Computed values

## BiSnIn (P3m1), (11-20) facet, film thickness 8.5 Å
SevenNet-l3i5 (machine-learned potential) results
γ_surf: 0.23 J/m^2

## TiZr2Hf3Ge3 (Amm2)
SG4 results
remark: doubtful: it includes the strain energy of another functional's geometry
enthalpy of mixing ΔH_mix from the P-62m end members HfTiGe and HfZrGe: 9.888 meV atom⁻¹

## Ga (gallium) (Cmcm), (0 1 0) facet, film thickness 8.0 Å
HSE06 hybrid DFT results
DOS within ~0.2 eV of EF: 0.397 states/eV per atom

## Tl2CO3 (thallium(I) carbonate) (C2/m)
DFT (PBEsol) results
V/N: 17.8 Å³/atom

## D022 niobium trialuminide (I4/mmm), Fe on the Nb site, 1/9 substitution
HSE06 hybrid DFT results
DOS within ~0.4 eV of EF: 0.104 states/eV per atom
spin polarization near the Fermi level: 29.34 %
M_tot per cell: 2.585 Bohr magnetons
maximum local spin moment: 2.893 Bohr magnetons

## CoCuCl3I (P1)
DFT (PBEsol) results
lattice parameter c: 6.244 angstrom
theoretical density: 3.642 g cm⁻³
mean nearest-neighbour distance: 2.242 angstrom
mean interatomic distance between iodine and its 2 nearest neighbouring atoms: 2.514 angstrom

## Ni5GaSe8 (I-4m2), neutral Ni vacancy (6-fold site), 28-atom cell
r2SCAN meta-GGA results
DOS within ~0.4 eV of EF: 0.622 states/eV per atom

## Ag2MgSiTe4 (I-42m), Na on the Ag site, 1/8 substitution
RS-DDH results
computed largest energy gap near the Fermi level: 1.347 eV
computed HOMO-LUMO gap: 1.347 eV